DFT results

Calculations on niobium diphosphide (space group C2/m) with LDA yield a calculated energy gap of 0.0 eV.
With HSE06, we obtain for Mg2PI (space group R3m) a calculated energy gap of 2.2 eV.
Calculations on Hg₂Cd₃S₄Se (space group R3m) (+3% biaxial strain parallel to (0001), zero out-of-plane strain) with HSE06 yield a calculated energy gap of 0.7 eV.
Calculations on Ag2HgSnS2TeSe (space group P1) with r2SCAN (remark: doubtful: the gap is so narrow that the bands may be crossed or inverted) yield a calculated energy gap of 0.1 eV.
With LDA, we obtain for CuHg2GaTe3S (space group Cm) a calculated energy gap of 0.0 eV.
Calculations on Cu₂Al₂S₃Te (space group C2) (+2.25% biaxial strain parallel to (100), zero out-of-plane strain) with HSE06 yield a calculated energy gap of 2.3 eV.
Calculations on rhombohedral potassium niobium oxide (space group R3m) with PBE0@PBE yield a calculated energy gap of 4.8 eV.
With r2SCAN, we obtain for BeZnSeTe (space group Pmm2) (+1.2% uniaxial deformation along [001]) a calculated energy gap of 1.9 eV.
With HSE06, we obtain for SrGa2 (space group P6/mmm) (on the lattice of LaGa2) a calculated energy gap of 0.0 eV.
Calculations on BaIn2TeSe3 (space group C2) with HISS+SOC yield a calculated energy gap of 2.6 eV.
With HSE06, we obtain for RuCu₂Al₃ (space group P3̄m1) a calculated energy gap of 0.0 eV.
With HSE06, we obtain for Mg₃Y₂La (space group P4/mmm) (lattice fixed to that of Mg₃Y₂Sc) a calculated energy gap of 0.0 eV.